The (22-1) face of platinum gallium sulfide PtGaS in P21/c was studied in r2SCAN, where its work function φ equals 5.40 eV.